Computed values

barium monosilicide/germanium (110) stack
functional: DFT-r2SCAN
interface energy: -0.322 J/m²